Calculated properties

[rev-vdW-DF2] α-cristobalite SiO₂(101) surface with 4.9 single silanol groups per nm², band of the antisymmetric Ir-C stretch of CH bonded to two C and Ir (mixed with the skeletal bend at CH bonded to two C and Ir; one mode per cell) at the reacting site after the step O-H* + Ir(MeCp)(chd) → O-Ir(chd)* + MeCpH (chd = 1,3-cyclohexadiene), 1.6 nm² cell (remark: the product may have lower forms): mean bond length ⟨r⟩ of the stretching bonds = 2.091 Å